Simulation summary

Task: estimate the DFT-PBEsol result for UCdO4 (Cmmm) (+2.4% uniaxial strain along [001]).
Answer: lowest optical phonon at the zone centre (negative if imaginary) 87.37 cm⁻¹, mean electronic relative permittivity 5.488 and long-wavelength refractive index (mean over directions) 2.343

Task: estimate the DFT-PBEsol result for Pt3V2 (Cmcm).
Answer: lowest optical phonon at the zone centre (negative if imaginary) 88.04 cm⁻¹

Task: estimate the HISS result for PtLi4O4 (I4/m) (remark: doubtful: it relaxed to a cell whose proportions differ from the given one's by over 8%).
Answer: lowest optical phonon at the zone centre (negative if imaginary) 158.8 cm⁻¹

Task: estimate the PET-OMat-S (machine-learned potential) result for FeCr5 (Cmmm).
Answer: lowest optical phonon at the zone centre (negative if imaginary) 166.5 cm⁻¹

Task: estimate the hybrid DFT (HSE06) result for NiPtBa2Sb2 (P-6m2).
Answer: lowest optical phonon at the zone centre (negative if imaginary) -73.68 cm⁻¹

Task: estimate the MACE-MPA-0 (machine-learned potential) result for Cr2Pt2AgAu3 (Fmmm).
Answer: lowest optical phonon at the zone centre (negative if imaginary) 58.20 cm⁻¹

Task: estimate the AM05 result for Sn3SeTe2 (P-3m1) (-0.5% uniaxial deformation along [0001]).
Answer: lowest optical phonon at the zone centre (negative if imaginary) 21.03 cm⁻¹

Task: estimate the CHGNet 0.3.0 (machine-learned potential) result for Fe2Te3O12 (P21/c) (remark: not the ground state).
Answer: lowest optical phonon at the zone centre (negative if imaginary) 11.47 cm⁻¹

Q: What does DFT-PBEsol give for PbCo2Mg2 (P4/mbm)?
A: The lowest optical phonon at the zone centre (negative if imaginary) is 39.37 cm⁻¹.

Task: estimate the PET-OMat-S (machine-learned potential) result for MnVLaP2 (I-4m2).
Answer: lowest optical phonon at the zone centre (negative if imaginary) 107.0 cm⁻¹

Q: What does DFT-PBEsol give for Ga2Al2AsSb3 (C2)?
A: The lowest optical phonon at the zone centre (negative if imaginary) is 59.50 cm⁻¹.

Q: What does MACE-MPA-0 (machine-learned potential) give for CaCu2GeS4 (I-42m)?
A: The lowest optical phonon at the zone centre (negative if imaginary) is 63.95 cm⁻¹.

Task: estimate the PET-OMat-S (machine-learned potential) result for Ta2P (Pnma).
Answer: lowest optical phonon at the zone centre (negative if imaginary) 73.27 cm⁻¹

Q: What does Stillinger-Weber (force field) give for Hg2Cd2S3Te (Cm)?
A: The lowest optical phonon at the zone centre (negative if imaginary) is 60.17 cm⁻¹.

Task: estimate the DFT-PBEsol result for cubic Laves phase Co2Y.
Answer: lowest optical phonon at the zone centre (negative if imaginary) 115.3 cm⁻¹

Q: What does hybrid DFT (HSE06) give for SiC (P-3m1)?
A: The lowest optical phonon at the zone centre (negative if imaginary) is 166.7 cm⁻¹.